First-principles data

crystal & case & functional & remark & result \\
\hline
hydrogen interstitial defect in amorphous In-Ga-Zn oxide of metal composition In:Ga:Zn = 1:3:2 & structure 3, 168 atoms per cell & r2SCAN & a learned potential made the glass; not checked against measurements & average relative energy across all O sites, with the most stable configuration found as zero, charge +1 1.17 eV; std. dev. of E over all O sites, charge state +1 0.34 eV \\
V_O defect in amorphous In-Ga-Zn oxide, In/Ga/Zn = 2/1/1 & structure 6, 171 atoms per cell & r2SCAN & a learned potential made the glass; not checked against measurements & mean energy over all O sites relative to the most stable form found, charge +2, each only locally relaxed 1.30 eV; energy standard deviation over every O site, q = +2, local relaxation only 0.71 eV \\
interstitial H in amorphous InGaZnO4 of low density (5.53 g/cm³) & 168-atom sample no. 5 & r2SCAN & a learned potential made the glass; not checked against measurements & average relative energy across all O sites, with the most stable configuration found as zero, charge +1 1.07 eV; std. dev. of E over all O sites, charge state +1 0.41 eV \\
hydrogen interstitial defect in amorphous In-Ga-Zn oxide of metal composition In:Ga:Zn = 1:1:4 & structure 1, 156 atoms per cell & r2SCAN & a learned potential made the glass; not checked against measurements & average relative energy across all O sites, with the most stable configuration found as zero, charge +1 0.70 eV; std. dev. of E over all O sites, charge state +1 0.30 eV \\
H at an interstitial site in a-Ga2O3 & structure 3, 180 atoms per cell & r2SCAN & a learned potential made the glass; not checked against measurements & average relative energy across all O sites, with the most stable configuration found as zero, charge +1 0.92 eV; std. dev. of E over all O sites, charge state +1 0.43 eV \\
hydrogen interstitial defect in amorphous In-Ga-Zn oxide of metal composition In:Ga:Zn = 2:1:2 & structure 6, 161 atoms per cell & r2SCAN & a learned potential made the glass; not checked against measurements & average relative energy across all O sites, with the most stable configuration found as zero, charge +1 0.88 eV; std. dev. of E over all O sites, charge state +1 0.42 eV \\
V_O defect in amorphous In-Ga-Zn oxide, In/Ga/Zn = 1/4/1 & structure 6, 174 atoms per cell & r2SCAN & a learned potential made the glass; not checked against measurements & mean energy over all O sites relative to the most stable form found, charge +2, each only locally relaxed 1.80 eV; energy standard deviation over every O site, q = +2, local relaxation only 0.81 eV \\
interstitial H in non-crystalline Ga-Zn oxide of metal ratio Ga:Zn = 1:2 & structure 4, 156 atoms per cell & r2SCAN & a learned potential made the glass; not checked against measurements & average relative energy across all O sites, with the most stable configuration found as zero, charge +1 0.91 eV; std. dev. of E over all O sites, charge state +1 0.34 eV \\
an O vacancy in amorphous In-Ga-Zn oxide (In:Ga:Zn = 3:1:1) & 168-atom sample no. 3 & r2SCAN & a learned potential made the glass; not checked against measurements & mean energy over all O sites relative to the most stable form found, charge +2, each only locally relaxed 1.49 eV; energy standard deviation over every O site, q = +2, local relaxation only 0.64 eV \\
interstitial H in non-crystalline In-Zn oxide of metal ratio In:Zn = 5:1 & structure 7, 174 atoms per cell & r2SCAN & a learned potential made the glass; not checked against measurements & average relative energy across all O sites, with the most stable configuration found as zero, charge +1 0.67 eV; std. dev. of E over all O sites, charge state +1 0.38 eV \\
interstitial H in non-crystalline Ga-Zn oxide of metal ratio Ga:Zn = 5:1 & structure 2, 174 atoms per cell & r2SCAN & a learned potential made the glass; not checked against measurements & average relative energy across all O sites, with the most stable configuration found as zero, charge +1 0.67 eV; std. dev. of E over all O sites, charge state +1 0.36 eV \\
an O vacancy in amorphous Ga-Zn oxide (Ga:Zn = 2:1) & 168-atom sample no. 3 & r2SCAN & a learned potential made the glass; not checked against measurements & mean energy over all O sites relative to the most stable form found, charge +2, each only locally relaxed 2.14 eV; energy standard deviation over every O site, q = +2, local relaxation only 0.96 eV \\